Calculated properties

crystal	case	theory	remark	energy of the transition state less that on the clean surface, both relative to the gas [eV]
the reaction CO2* → CO* + O* on Mo(110) precovered with 10.7 CO per nm²	1.12 nm² cell	rev-vdW-DF2	this method missed its lab check on clean surfaces' barriers; the saddle is mainly another motion than the bond's breaking; it binds differently on the clean surface	1.48
reaction Ru(PhEt)(chd)* + O* → Ru(chd)* + cyclo[C(CH2CH3)(O)CHCHCHCHCH]* on Ru(0001) precovered with 7.5 O per nm²	1.59 nm² cell, PhEt: ethylbenzene, chd: 1,3-cyclohexadiene	r2SCAN+rVV10//rev-vdW-DF2	the same calculation in rev-vdW-DF2 missed its lab check on clean surfaces' barriers; the clean surface's value is doubtful; only an estimate, as no saddle converged; the clean surface's cell may differ in width; it binds differently on the clean surface	1.37